Simulation summary

HSE06 run on chalcopyrite CuBSe2 in I-42d, -4.5% biaxial strain in the (100) plane, other dimensions held finished: calculated smallest direct gap = 2.003 eV, energy relative to the unstrained cell = 50.88 meV/atom, mean in-plane stress, positive in tension = -11.77 GPa
MACE-MPA-0 (machine-learned potential) run on Ta2W3V4 in P-3m1, no. 164 finished: volume = 15.4 Å³/atom
WC run on Mg2Hf2Pd in I4/mmm, no. 139 finished: density of states within about 0.2 eV of the Fermi level = 0.985 states/eV per atom
HISS run on ZrTiSi in I4/mmm, no. 139 finished: lowest optical phonon at the zone centre (negative if imaginary) = 149.1 cm⁻¹
evGW0@r²SCAN run on Ca2MgS3 in Immm, no. 71 finished: calculated smallest direct gap = 5.388 eV
HSE06 run on ScBiSbInO6 in R3, no. 146, at 6 GPa finished: calculated band gap = 3.77 eV
r²SCAN-L run on ZrNi6Al in P4/mmm, +3% biaxial strain in the (110) plane finished: calculated band gap = 0.00 eV
SevenNet-0 (machine-learned potential) run on Zr6Cr3NiIr2 in Cmmm, no. 65 finished: volume = 17.2 Å³/atom